DFT results

According to PET-OMat-S (machine-learned potential), orthorhombic VRu [Imma] has a formation energy of -0.21 eV atom⁻¹.
At the r2SCAN meta-GGA level, Mg2CdZn2O5 [I-4m2] shows a formation energy of -2.05 eV atom⁻¹.
According to DFT-LDA, TaTi3Bi2P2 [P3m1] has a formation energy of -0.74 eV atom⁻¹.
At the r2SCAN meta-GGA level, Pb9SnBi2 [P4/mmm] (remark: doubtful: it includes the strain energy of another functional's geometry) shows a formation energy of 0.04 eV atom⁻¹.
At the HSE06 hybrid DFT level, tetragonal CaCoPtSi2 [I-4m2] (remark: doubtful) shows a formation energy of -0.79 eV atom⁻¹.
At the N12 level, orthorhombic BaInGaO4 [Imma] (remark: doubtful: it includes the strain energy of another functional's geometry) shows a formation energy of -1.89 eV atom⁻¹.
At the DFT (PBEsol) level, UPdAu4 [F-43m] shows a formation energy of -0.04 eV atom⁻¹.
According to DFT (PBEsol), YNiO3 [Pnma] has a formation energy of -2.32 eV atom⁻¹.
At the LAK level, TaMoAsBi [Imm2] (remark: doubtful: it includes the strain energy of another functional's geometry) shows a formation energy of 0.26 eV atom⁻¹.
At the MS1 level, tetragonal CeIrGe3 [I4mm] (remark: doubtful: it includes the strain energy of another functional's geometry) shows a formation energy of -0.74 eV atom⁻¹.
According to HSE06 hybrid DFT, Ac2HfN2Te2 [I4/mmm] has a formation energy of -1.75 eV atom⁻¹.
At the r2SCAN meta-GGA level, In2Ga5P7 [R3m] shows a formation energy of -0.45 eV atom⁻¹.
According to HSE06 hybrid DFT, orthorhombic HfZrMo2Si2 [Pmn21] has a formation energy of -0.79 eV atom⁻¹.
At the MACE-MPA-0 (machine-learned potential) level, beta-HgS shows a formation energy of -0.14 eV atom⁻¹. Measurements on HgS (F-43m) find a formation enthalpy of -53.6 kJ/mol (metacinnabar, 298 K).
At the r2SCAN meta-GGA level, BaBi2O6 [P-31m] shows a formation energy of -1.50 eV atom⁻¹.
According to DFT (PBEsol), tetragonal La2CuIrAs2O2 [P-4m2] has a formation energy of -1.82 eV atom⁻¹.
At the DFT (PBEsol) level, Fe3IrSi4 [R3] shows a formation energy of -0.63 eV atom⁻¹.
According to DFT-LDA, orthorhombic Fe3C2 [Cmcm] (remark: doubtful: it includes the strain energy of another functional's geometry) has a formation energy of 0.04 eV atom⁻¹.
According to rev-vdW-DF2, Ge7SiC8 [R3m] has a formation energy of 0.76 eV atom⁻¹.
At the DFT-LDA level, orthorhombic TiNb2WSe8 [Pmm2] (remark: doubtful: it includes the strain energy of another functional's geometry) shows a formation energy of -0.82 eV atom⁻¹.
According to MACE-MPA-0 (machine-learned potential), rhombohedral Sc4PtNi2In [R-3m] has a formation energy of -0.63 eV atom⁻¹.
At the r2SCAN meta-GGA level, monoclinic Ag7Pb3 [C2/m] shows a formation energy of 0.10 eV atom⁻¹.
According to r2SCAN meta-GGA, Al6As5Sb [Pm] has a formation energy of -0.55 eV atom⁻¹.
According to r2SCAN meta-GGA, tetragonal CeMnCuGe2 [I-4m2] (remark: doubtful: the cell isn't fully relaxed) has a formation energy of -0.54 eV atom⁻¹.